Q: What does r2SCAN+rVV10 give for Hf(OiPr)4 adsorbed on bare Cu(111) (molecular adsorbate, areal density 0.67 nm⁻²)?
A: The net Bader charge on the adsorbate is -0.07 e and the work function change on adsorption is -1.29 eV.

Q: What does rev-vdW-DF2 give for CH3C(O)CHCHCHCH adsorbed on Ru(0001)?
A: The net Bader charge on the adsorbate is -0.92 e, the work function change on adsorption (one adsorbate per 1.02 nm²) is -0.94 eV and the highest harmonic wavenumber of the adsorbate is 3055 cm-1.